Computed values

PBEsol run on HfTiMoPd (space group F-43m), on the lattice of HfTiMoCu finished: bulk resistivity at room temperature = 10.4 μΩ-cm
r²SCAN run on monoclinic Co3Ag2Al (space group C2/m) finished: density of states within about 0.2 eV of the Fermi energy = 0.505 states/eV per atom, DOS spin polarization near EF = -45.94 %, maximum site-projected spin moment = 1.953 μB
r²SCAN run on monoclinic ordered Cs3AuI1.5Br0.5 (space group C2) finished: atomic volume = 53.8 Å³/atom
PBEsol run on cubic FeSi2 (space group Fm-3m), -0.5% equibiaxial strain in (111) (remark: without LO-TO splitting) finished: highest optical phonon frequency at Γ = 331 cm-1
EAM (force field) run on TaAu (space group P4/nmm), +1.2% uniaxial strain along [100] finished: atomic volume = 17.7 Å³/atom
HSE12s run on rhombohedral ZrNb3C3 (space group R3m) finished: calculated energy band gap = 0.00 eV
LAK run on trigonal ScInAlN3 (space group P3m1), pressurized to 8 GPa finished: calculated direct gap Eg,dir = 2.905 eV
r²SCAN run on monoclinic ordered In0.5Ga0.5S0.75Se0.25 (space group Cm) (remark: doubtful: it includes the strain energy of another functional's geometry) finished: E_f = -0.71 eV per atom
PBEsol run on monoclinic Cd3HgZn2Te3Se3 (space group Cm) finished: bulk modulus B0 = 49 GPa
r²SCAN run on orthorhombic Ti6CuRu2Zn3 (space group Cmmm) finished: E_f = -0.39 eV per atom
PBEsol run on trigonal Ta3Ti3CN2 (space group P3m1) finished: minimum optical phonon frequency ω_min at the Γ point (imaginary modes negative) = 38.59 cm-1, basal-plane ρe-ph at 300 K = 81.56 μΩ-cm, c-axis electron-phonon resistivity at 300 K = 98.34 μΩ-cm, e-ph coupling constant = 0.794, conduction-electron mean free path at 300 K = 3.050 nm
r2SCAN-L run on rhombohedral Mn (space group R-3m) finished: density of states within about 0.2 eV of the Fermi energy = 1.425 states/eV per atom, Fermi velocity averaged over the Fermi surface = 2.778 10⁵ m/s
rMS-RPBEl run on Ni6Ga4AlSi (space group I4/mmm) finished: density of states within about 0.4 eV of the Fermi energy = 0.389 states/eV per atom
PBEsol run on monoclinic ordered Cu2Al0.5Ga0.5S3 (space group Cm), (001) plane strained biaxially by +2.4%, remaining dimensions unchanged finished: density of states within about 0.4 eV of the Fermi energy = 0.526 states/eV per atom, E_strained − E_unstrained = 12.65 meV/atom, mean in-plane stress σ∥ (positive = tensile) = 4.495 GPa
PBEsol+DMFT run on YTiPt4Al2 (space group P-6m2), on the lattice of YScPt4Al2 finished: largest paramagnetic-state d-shell local moment at long times = 0.197 μB, maximum short-time (τ = 0) d-shell moment = 1.593 μB, effective mass enhancement = 1.081
HSE06 run on δ′-NbN, uniaxially strained by +1.5% along [1-100], zero transverse strain (remark: without LO-TO splitting) finished: highest optical phonon frequency at Γ = 681 cm-1
HSEsol+SOC run on MgZn4S4Te (space group R3m) finished: calculated energy band gap = 0.82 eV
MACE-MPA-0 (machine-learned potential) run on LaThN2I (space group P21/m) finished: G_Hill = 22.81 GPa, Hill-averaged Young's modulus = 54.77 GPa, Voigt-Reuss-Hill Poisson ratio ν_VRH = 0.201, polycrystalline longitudinal sound velocity = 3.037 km/s, aggregate shear-wave velocity VS = 1.859 km/s, elastic-constant Debye temperature TD = 205.1 K
r2SCAN-L run on hexagonal LaZnSi (space group P-6m2), +2% equibiaxial strain in (0001) finished: atomic volume = 23.0 Å³/atom
r²SCAN run on NbNiCu2 (space group P4mm), on the lattice of MoNiCu2 finished: density of states within about 0.2 eV of the Fermi energy = 0.594 states/eV per atom, Fermi velocity averaged over the Fermi surface = 4.466 10⁵ m/s
LDA run on In2Al2GaP4As (space group Imm2) finished: electron band mass = 0.11 m_e
rVV10 run on In3GaSe3S (space group Cm), +1% uniaxial strain along [001] finished: E_strained − E_unstrained = 0.490 meV/atom, tension-positive uniaxial stress = 0.551 GPa
PBEsol run on BaAu2SiTe3Se (space group P1) finished: minimum optical phonon frequency ω_min at the Γ point (imaginary modes negative) = 22.48 cm-1
EAM (force field) run on Pt2Au3 (space group R-3m), +2% biaxial strain in the (0001) plane finished: E_strained − E_unstrained = 9.209 meV/atom, mean in-plane stress σ∥ (positive = tensile) = 3.977 GPa